{"compound": "Sc4YN5", "space_group": "No. 194", "method": "DFT-r2SCAN", "density ρ [g/cm^3]": 4.70, "energy relative to competing phases [meV per atom]": 61, "cohesive energy (E_coh) [eV per atom]": 6.49}